Simulation summary

[r²SCAN+rVV10] wurtzite AlN co-doped with Ca (16.7% of cation sites) and Sn (16.7% of cation sites), stress-free, one quasi-random Al32Ca8Sn8N48 cell: volume per cation site = 24.25 Å³, c/a ratio = 1.594, mean internal parameter u = 0.3833
[rev-vdW-DF2] AlCl3F adsorbed on the Al/Ir-terminated IrAl(110) surface (remark: some starts fell apart, so it may be short-lived): net Bader charge on the adsorbate = -0.69 e, work function change on adsorption (one adsorbate per 1.02 nm²) = 0.20 eV, highest harmonic wavenumber of the adsorbate = 642 cm-1
[r²SCAN] amorphous indium zinc oxide with an atomic In:Zn ratio of 5:1, In atom (bonded to 6 O at 2.15 to 2.25 Å), defect-free, quenched sample 2 (remark: such values missed their lab check, which had only other elements; a learned potential made the glass): quadrupole coupling C_Q of ¹¹⁵In = 123 MHz, field-gradient asymmetry η = 0.18
[scalar-relativistic CCSD(T)] an isolated pair of neutral H and Hg atoms, lowest electronic state found, head-on collision, by centre-of-mass energy (remark: not checked against measurements): distance of closest approach (at 1000 eV) = 0.2277 Å, distance of closest approach (at 3000 eV) = 0.1327 Å
[r²SCAN ΔSCF] amorphous In-Ga-Zn-O (In:Ga:Zn = 3:1:1), hydroxyl's O at an O vacancy holding two H (charge +2) (remark: a learned potential made the glass; without the cell's charged background, about 0.2 eV higher per unit of positive charge): core-level O 1s binding-energy shift (relative to its element's mean in the defect-free film, mean over 4 sites) = 1.44 eV, core-level O 1s binding-energy shift (relative to its element's mean in the defect-free film, lowest of 4 sites) = 0.53 eV, core-level O 1s binding-energy shift (relative to its element's mean in the defect-free film, highest of 4 sites) = 1.99 eV
[ωB97M-V//ωB97X-D3(BJ)] gaseous WH2Cl, name: chlorodihydridotungsten: ground-state spin multiplicity = 4
[PBEsol (partly with r²SCAN force constants) + T-matrix and Boltzmann transport] beta-silicon nitride, interstitial Al atom (Al_{i}), charge +3, no free-carrier scattering, 1e20 defects/cm³, averaged over directions (remark: the same calculation in r2SCAN missed its lab check on dopants that give free carriers; the defect's scattering is probably a little low; this method makes the pure crystal's conductivity far too high): lattice thermal conductivity at 300 K (free paths limited by boundaries to 20 nm) = 18.5 W/(m K), lattice thermal conductivity at 300 K (free paths limited by boundaries to 100 nm) = 37.7 W/(m K), lattice thermal conductivity at 300 K (free paths limited by boundaries to 1000 nm) = 65.4 W/(m K)
[PBE0-D3(BJ)] gas-phase reaction ZrCl3(acac) → ZrCl3 + acac, acac: acetylacetonato (remark: not checked against measurements): bond dissociation enthalpy at 298 K = 489.9 kJ/mol, reaction entropy at 298 K and 1 bar = 203 J/(mol K)